Simulation summary

[rev-vdW-DF2] Si(110) covered with hydrogen except at the reacting site, band of the Si-H stretch of SiH bonded to Ge and two Si (one mode per cell) beside the reacting site before the step Si2H6(g) → Si2H5* + H* (at two bonded surface atoms (bare Si and bare Ge)), simulation cell of 1.3 nm² (remark: not checked against measurements): infrared intensity per cell for polarization perpendicular to the surface = 10 km/mol
[r2SCAN+rVV10] α-cristobalite SiO2(101) with a single-silanol density of 4.9 nm⁻², band of the bend of OH bonded to Hf and Si (one mode per cell) at the reacting site after the step Hf-O-H* + ZnEt2 → Hf-O-ZnEt* + C2H6 (earlier: HfCl4 binds at O-H and loses Cl as HCl, then H2O replaces the grafted group's Cl with OH, releasing HCl (three times)), simulation cell of 1.6 nm² (remark: not checked against measurements; the product may have lower forms): infrared intensity per cell for polarization perpendicular to the surface = 0.0 km/mol